r²SCAN+rVV10 predicts that Au_6 on bare Si(100)-p(2×2) with tilted (buckled) dimers (non-reacted adsorption configuration) (remark: this method missed its lab check; a larger cell may hold a lower, longer shape; rests on an intact structure that is metastable against reacting with the surface) has an energy of the heaped or upright form less the flat-lying form of 0.96 eV. rev-vdW-DF2 gives In_3 cluster on α-cristobalite SiO2(101) with 4.9 single silanols per nm² (non-reacted adsorption configuration) (remark: the same calculation in r2SCAN+rVV10 missed its lab check; may include a change of the surface itself) an energy of the heaped or upright form less the flat-lying form of 0.09 eV. RPBE gives Ta_4 cluster on the clean TiN(100) surface (non-reacted adsorption configuration) (remark: the same calculation in r2SCAN+rVV10 missed its lab check) an energy of the heaped or upright form less the flat-lying form of 2.25 eV. r²SCAN+rVV10 gives a 4-atom Ru cluster on Ru(0001) (unreacted with the surface) (remark: this method missed its lab check; a larger cell may hold a lower, longer shape) an energy of the heaped or upright form less the flat-lying form of 1.67 eV. rev-vdW-DF2 predicts that a 2-atom Al cluster on hydroxylated α-Al2O3(0001), with 15.3 bridging OH per nm² (unreacted with the surface) (remark: the same calculation in r2SCAN+rVV10 missed its lab check) has an energy of the heaped or upright form less the flat-lying form of 0.01 eV. DFT-PBEsol predicts that 3-atom gold cluster on an unsupported MoS2 monolayer with one out of 16 upper-layer S atoms missing (non-reacted adsorption configuration) (remark: the same calculation in r2SCAN+rVV10 missed its lab check; the flat form isn't level) has an energy of the heaped or upright form less the flat-lying form of -0.20 eV.